Simulation summary

B2CuMg2Pt5 in P4/mbm, #127 by r2SCAN => free-carrier plasma frequency 4.03 eV, square root of the mean-square Fermi velocity 7.06 ×10⁵ m/s, electrical resistivity times electron MFP 22.4 ×10⁻¹⁶ Ω m², minimum plasma frequency 2.52 eV, ħω_p (max) 6.00 eV, figure of merit ρλ along the optimal transport axis 10.9 ×10⁻¹⁶ Ω m²